According to GGA-PBEsol, SnBaO3 [#62] has a formation energy of -2.2 eV per atom. At the AM05 level, TiBaO3 [#20] (remark: doubtful: it includes the strain energy of another functional's geometry) shows a formation energy of -3.1 eV per atom. Experimentally, TiBaO3 (P4mm) has a formation enthalpy of -1659.8 kJ/mol (298 K). At the SevenNet-0 (machine-learned potential) level, CuMg2Ca2 [#166] shows a formation energy of -0.1 eV per atom. At the r2SCAN+SOC level, Ag2ThBa2Se5 [#12] (remark: doubtful: it includes the strain energy of another functional's geometry) shows a formation energy of -1.7 eV per atom. At the SCAN+rVV10 level, rocksalt GdP (remark: doubtful: it includes the strain energy of another functional's geometry) shows a formation energy of -1.7 eV per atom. At the GGA-PBEsol level, PdNi2Ge2 [Pm] shows a formation energy of -0.4 eV per atom. According to GGA-PBEsol, a 2D sheet of V3GaIn2C3Ge3 has a formation energy of 0.3 eV per atom. At the rVV10 level, a sheet of ZrTiSe2Te2 [P2/m] (1 layer) shows a formation energy of -0.8 eV per atom. According to r²SCAN, Sc8Fe2InGa5 [I4/mmm] has a formation energy of -0.5 eV per atom. According to SG4, CsKC2 [Pnma] (remark: doubtful: it includes the strain energy of another functional's geometry) has a formation energy of 0.4 eV per atom. At the HSE level, IrTaGe [#215] (remark: doubtful: it includes the strain energy of another functional's geometry) shows a formation energy of -0.5 eV per atom. According to GGA-PBEsol, Pt10Sc2SiGe [#139] has a formation energy of -0.9 eV per atom. At the r²SCAN level, Zn2Ag10AsP [#139] shows a formation energy of 0.1 eV per atom. At the DFT-LDA level, Sr3AsSb [#59] (remark: doubtful: it includes the strain energy of another functional's geometry) shows a formation energy of -1.2 eV per atom. At the PET-OMat-S (machine-learned potential) level, FeMnTi2 [#225] shows a formation energy of -0.4 eV per atom. According to SevenNet-0 (machine-learned potential), ZrCuF6 [#12] has a formation energy of -2.8 eV per atom. According to r²SCAN, Ti2Hf2Sr4O11 [#6] has a formation energy of -3.4 eV per atom. According to r²SCAN, TiZr3N4 [#139] has a formation energy of -1.9 eV per atom. At the SevenNet-l3i5 (machine-learned potential) level, Cr2Se2ClI [#25] (remark: doubtful: it includes the strain energy of another functional's geometry) shows a formation energy of -0.6 eV per atom. At the DFT-LDA level, BiInSb [#194] shows a formation energy of 0.1 eV per atom. At the GGA-PBEsol level, Al4GaIn3N2P6 [#8] shows a formation energy of -0.2 eV per atom. According to SevenNet-0 (machine-learned potential), Mg4Ca4Si3Ge [#107] has a formation energy of -0.5 eV per atom. At the GGA-PBEsol level, Sc3FeIn3Ge2 [P-62m] shows a formation energy of -0.5 eV per atom. At the GGA-PBEsol level, In3MgCa4 [#166] shows a formation energy of -0.4 eV per atom. According to DFT-LDA, In2CuNiPd [#156] (remark: doubtful: it includes the strain energy of another functional's geometry) has a formation energy of -0.2 eV per atom. According to PET-OMat-S (machine-learned potential), AuMg3 [#185] has a formation energy of -0.4 eV per atom. According to BEEF-vdW, AlPtO4 [#47] has a formation energy of -1.4 eV per atom. At the GGA-PBEsol level, Co3Rh [#166] shows a formation energy of 0.1 eV per atom. At the MACE-MPA-0 (machine-learned potential) level, W2Nb2VCr3C6 [Pm] shows a formation energy of -0.2 eV per atom. According to r²SCAN, Mo2Ta [#123] has a formation energy of -0.2 eV per atom. According to r²SCAN, Co6MnP4 [#187] (remark: doubtful) has a formation energy of -0.5 eV per atom. At the HSE level, GaMn [#166] (remark: doubtful: it includes the strain energy of another functional's geometry) shows a formation energy of 0.0 eV per atom.